wurtzite GaN doped with 16.7% In on the cation sites, (0001) thin film, +2% epitaxial strain, one Ga40In8N48 SQS supercell, lowest unconstrained path found for ferroelectric switching of 48 f.u. by DFT-PBEsol (remark: not checked against measurements) -> energy barrier for polarization reversal 100.1 meV per formula unit
polar orthorhombic (Pca21) Hf0.5Zr0.5O2 with Gd on 6.25% of the cation sites and compensating vacancies on 1.56% of the O sites, (001) film at +2% biaxial strain, one quasi-random Hf15Zr15Gd2O63 cell, uniform polarization reversal through the tetragonal structure by DFT (LDA) (remark: not checked against measurements; the tetragonal structure is no minimum here, so the path may pass by others) -> energy barrier for polarization reversal 46.5 meV per formula unit, ΔE between final and initial polarization states, E_final − E_initial, with dopants kept on their original sites 17.4 meV per formula unit, spontaneous polarisation along c, taken as half the switched charge 45.7 μC/cm2
wurtzite-structure AlN containing 4.17 at.% zinc and 4.17 at.% germanium relative to total cations, zero stress, single Al44Zn2Ge2N48 SQS, homogeneous polarization switching via the nonpolar h-BN-like phase by r2SCAN+rVV10 (remark: not checked against measurements) -> energy barrier for polarization reversal 255.2 meV per formula unit, ΔE between final and initial polarization states, E_final − E_initial, with dopants kept on their original sites 1.8 meV per formula unit, spontaneous polarisation along c, taken as half the switched charge 135.4 μC/cm2
Ca-doped polar orthorhombic (Pca2_1) HfO2 with Ca on 3.12% of cation sites, compensating vacancies on 1.56% and uncompensated vacancies on 3.12% of the O sites, zero stress, single Hf31CaO61 SQS, homogeneous polarization switching via the tetragonal phase by DFT-PBEsol (remark: not checked against measurements; probably an upper bound) -> energy barrier for polarization reversal 70.3 meV per formula unit
polar orthorhombic HfO2 (space group 29) with cation-site Mg at 6.25% and compensating O vacancies on 3.12% of the O sublattice, (111) film, +2% biaxial strain, Hf30Mg2O62 SQS cell, homogeneous polarization switching with polar and spacer layers interchanged by DFT-PBEsol (remark: not checked against measurements; another path to the same state is lower) -> energy barrier for polarization reversal 78.6 meV per formula unit
wurtzite-structure GaN containing 16.7 at.% magnesium and 16.7 at.% zirconium relative to total cations, (0001) thin film, +2% epitaxial strain, one Ga32Mg8Zr8N48 SQS supercell, lowest unconstrained path found for ferroelectric switching of 48 f.u. by DFT (LDA) (remark: not checked against measurements) -> energy barrier for polarization reversal 76.0 meV per formula unit
polar orthorhombic (Pca21) Hf0.5Zr0.5O2 with Sc on 12.5% of the cation sites and compensating vacancies on 3.12% of the O sites, (001) film at 0% biaxial strain, one quasi-random Hf14Zr14Sc4O62 cell, uniform polarization reversal with oxygen crossing the cation planes, through Pbcm by DFT-PBEsol (remark: not checked against measurements) -> energy barrier for polarization reversal 178.4 meV per formula unit, ΔE between final and initial polarization states, E_final − E_initial, with dopants kept on their original sites 13.9 meV per formula unit, spontaneous polarisation along c, taken as half the switched charge 72.5 μC/cm2
wurtzite ZnO doped with 25% Ca on the cation sites, (0001) thin film, in-plane biaxial strain -3%, one Zn36Ca12O48 quasirandom supercell, homogeneous ferroelectric switching along the path through the planar h-BN-like configuration by DFT (LDA) (remark: not checked against measurements) -> energy barrier for polarization reversal 285.2 meV per formula unit, ΔE between final and initial polarization states, E_final − E_initial, with dopants kept on their original sites 5.4 meV per formula unit, spontaneous polarisation along c, taken as half the switched charge 88.8 μC/cm2
hexagonal wurtzite Al0.67Sc0.33N with a cation-site Zn fraction of 2.08% and an anion-site O fraction of 2.08%, zero stress, one Al31Sc16ZnN47O SQS supercell, best unconstrained minimum-energy path found for switching 48 f.u. by DFT-PBEsol (remark: not checked against measurements) -> energy barrier for polarization reversal 55.8 meV per formula unit
polar orthorhombic Hf0.5Zr0.5O2 (space group 29) with cation-site Mg at 6.25% and compensating O vacancies on 3.12% of the O sublattice, (001) film, -2% biaxial strain, Hf15Zr15Mg2O62 SQS cell, homogeneous polarization switching via Pbcm with O crossing the cation planes by DFT-PBEsol (remark: not checked against measurements) -> energy barrier for polarization reversal 138.8 meV per formula unit, ΔE between final and initial polarization states, E_final − E_initial, with dopants kept on their original sites 16.9 meV per formula unit, spontaneous polarisation along c, taken as half the switched charge 69.6 μC/cm2
polar orthorhombic (Pca21) ZrO2 with Y on 3.12% of the cation sites and Cl on 1.56% of the anion sites, stress-free, one quasi-random Zr31YO63Cl cell, uniform polarization reversal with the polar and spacer layers swapping roles by HSE06 on r2SCAN+rVV10 geometries (remark: not checked against measurements; the band's highest image may be no saddle; may be too low, as this method's own top may lie elsewhere; another path to the same state is lower) -> energy barrier for polarization reversal 33.8 meV per formula unit
polar orthorhombic (Pca21) ZrO2 with Be on 3.12% of the cation sites and compensating vacancies on 1.56% of the O sites, (001) film at +2% biaxial strain, one quasi-random Zr31BeO63 cell, uniform polarization reversal with the polar and spacer layers swapping roles by HSE06 on r2SCAN+rVV10 geometries (remark: not checked against measurements; the path passes a structure below both polar states; may be too low, as this method's own top may lie elsewhere) -> energy barrier for polarization reversal 8.8 meV per formula unit
wurtzite GaN with Ca on 16.7% of the cation sites and Hf on 16.7% of the cation sites, (0001) film at +2% biaxial strain, one quasi-random Ga32Ca8Hf8N48 cell, lowest unconstrained path found for polarization reversal in 48 formula units by DFT-PBEsol (remark: not checked against measurements) -> energy barrier for polarization reversal 57.2 meV per formula unit
polar orthorhombic (Pca21) ZrO2 with Ce on 6.25% of the cation sites, (111) film at +1% biaxial strain, one quasi-random Zr30Ce2O64 cell, uniform polarization reversal through the tetragonal structure by DFT-PBEsol (remark: not checked against measurements) -> energy barrier for polarization reversal 27.4 meV per formula unit, ΔE between final and initial polarization states, E_final − E_initial, with dopants kept on their original sites 0.0 meV per formula unit, spontaneous polarisation along c, taken as half the switched charge 49.0 μC/cm2
wurtzite GaN with Sr on 8.33% of the cation sites and Hf on 8.33% of the cation sites, stress-free, one quasi-random Ga40Sr4Hf4N48 cell, lowest unconstrained path found for polarization reversal in 48 formula units by DFT (LDA) (remark: not checked against measurements) -> energy barrier for polarization reversal 86.2 meV per formula unit
Hf0.5Zr0.5O2 (polar orthorhombic, No. 29) doped with Y and W on 6.25% and 3.12% of the cation sites respectively, unstressed, one Zr15Hf14Y2WO64 SQS, uniform polarization inversion, SA-type oxygen displacement across the cation planes, Pbcm structure on the path by r2SCAN+rVV10 (remark: not checked against measurements) -> energy barrier for polarization reversal 146.6 meV per formula unit, ΔE between final and initial polarization states, E_final − E_initial, with dopants kept on their original sites 1.7 meV per formula unit, spontaneous polarisation along c, taken as half the switched charge 67.5 μC/cm2
polar Pca2₁ ZrO2 with cation-site Sc and anion-site Cl fractions of 6.25% and 3.12% respectively, zero stress, one Zr30Sc2O62Cl2 SQS supercell, best unconstrained minimum-energy path found for switching 32 f.u. by DFT (LDA) (remark: not checked against measurements) -> energy barrier for polarization reversal 38.4 meV per formula unit
wurtzite AlN doped with 8.33% Y on the cation sites, (0001) thin film, -2% epitaxial strain, one Al44Y4N48 SQS supercell, lowest unconstrained path found for ferroelectric switching of 48 f.u. by HSE06 on r2SCAN+rVV10 geometries (remark: not checked against measurements) -> energy barrier for polarization reversal 69.6 meV per formula unit
polar orthorhombic (Pca21) Hf0.5Zr0.5O2 with Mg on 6.25% of the cation sites and W on 6.25% of the cation sites, stress-free, one quasi-random Hf14Zr14Mg2W2O64 cell, lowest unconstrained path found for polarization reversal in 32 formula units by DFT-r2SCAN (remark: not checked against measurements) -> energy barrier for polarization reversal 29.1 meV per formula unit
Hf0.5Zr0.5O2 (polar orthorhombic, No. 29) doped with Al and Ta on 6.25% and 6.25% of the cation sites respectively, (001)-oriented film at 0% epitaxial strain, biaxial, one Hf14Zr14Al2Ta2O64 special quasirandom structure, uniform switching through the t-phase by DFT (LDA) (remark: not checked against measurements; the tetragonal structure is distorted) -> energy barrier for polarization reversal 45.1 meV per formula unit, ΔE between final and initial polarization states, E_final − E_initial, with dopants kept on their original sites 3.4 meV per formula unit, spontaneous polarisation along c, taken as half the switched charge 52.4 μC/cm2
polar orthorhombic ZrO2 (space group 29) with cation-site Er at 6.25% and compensating O vacancies on 1.56% of the O sublattice, (001)-oriented film at +2% epitaxial strain, biaxial, one Zr30Er2O63 special quasirandom structure, uniform switching through the t-phase by DFT-PBEsol (remark: not checked against measurements; the tetragonal structure is no minimum here, so the path may pass by others) -> energy barrier for polarization reversal 34.6 meV per formula unit, ΔE between final and initial polarization states, E_final − E_initial, with dopants kept on their original sites 10.2 meV per formula unit, spontaneous polarisation along c, taken as half the switched charge 42.4 μC/cm2
polar orthorhombic (Pca21) Hf0.5Zr0.5O2 with N on 3.12% of the anion sites and compensating vacancies on 1.56% of the O sites, (111) film at 0% biaxial strain, one quasi-random Hf16Zr16O61N2 cell, lowest unconstrained path found for polarization reversal in 32 formula units by DFT-PBEsol (remark: not checked against measurements) -> energy barrier for polarization reversal 43.0 meV per formula unit
HfO2 (polar orthorhombic, No. 29) doped with Y and Mo on 6.25% and 3.12% of the cation sites respectively, zero stress, one Hf29Y2MoO64 SQS supercell, best unconstrained minimum-energy path found for switching 32 f.u. by DFT (LDA) (remark: not checked against measurements) -> energy barrier for polarization reversal 48.8 meV per formula unit
Ca-doped polar orthorhombic (Pca2_1) ZrO2 with Ca on 3.12% of cation sites, compensating vacancies on 1.56% and uncompensated vacancies on 3.12% of the O sites, zero stress, single Zr31CaO61 SQS, homogeneous polarization switching via the tetragonal phase by DFT-PBEsol (remark: not checked against measurements) -> energy barrier for polarization reversal 34.8 meV per formula unit, ΔE between final and initial polarization states, E_final − E_initial, with dopants kept on their original sites 20.0 meV per formula unit, spontaneous polarisation along c, taken as half the switched charge 48.7 μC/cm2